{"compound": "C14H10N2O6V", "space_group": "P-1", "method": "r²SCAN+rVV10", "mean electron mass [m_e]": 8.80}
{"compound": "FrV2SbO8", "space_group": "P-3", "method": "DFT (r2SCAN)", "mean electron mass [m_e]": 3.60}
{"compound": "C8H4F3N", "space_group": "P21/c", "method": "r²SCAN+rVV10", "mean electron mass [m_e]": 20.00}
{"compound": "C17H16ClN3O2", "space_group": "P-1", "method": "r²SCAN+rVV10", "mean electron mass [m_e]": 8.40}
{"compound": "Li4CoF6", "space_group": "Cmcm", "method": "r²SCAN+U", "mean electron mass [m_e]": 44.00}
{"compound": "Mg8Sn3Si", "space_group": "Pm-3m", "method": "DFT (r2SCAN)", "mean electron mass [m_e]": 0.34}
{"compound": "RbV3O8", "space_group": "P21/m", "method": "DFT (r2SCAN)", "mean electron mass [m_e]": 3.30}
{"compound": "Pr4Ga2O9", "space_group": "P21/c", "method": "DFT (r2SCAN)", "mean electron mass [m_e]": 0.51}
{"compound": "KNaAg2I4", "space_group": "I222", "method": "r²SCAN+rVV10", "mean electron mass [m_e]": 0.59}
{"compound": "Li3Mg2AuO6", "space_group": "C2/m", "method": "DFT (r2SCAN)", "mean electron mass [m_e]": 2.10}
{"compound": "AuInTe2", "space_group": "Pbcn", "method": "r²SCAN+rVV10", "mean electron mass [m_e]": 0.43}
{"compound": "CaMn2As2", "space_group": "I4/mmm", "method": "DFT (r2SCAN)", "mean electron mass [m_e]": 0.78}